Gd2Ni2SnGe [P-6m2], 1 + 1 superlattice by PET-OMat-S (machine-learned potential) → average volume per atom 20.2 Å³ per atom
Ni3Co3Ru2Ta2Ti2 [R3m, No. 160], superlattice with 1/1 periodicity by GGA-PBEsol → average volume per atom 12.8 Å³ per atom
RhAl4 [I4/m] by r²SCAN → average volume per atom 14.6 Å³ per atom
VNbLaSi2C [P4/mmm, No. 123], superlattice with 1/1 periodicity by GGA-PBEsol → average volume per atom 16.2 Å³ per atom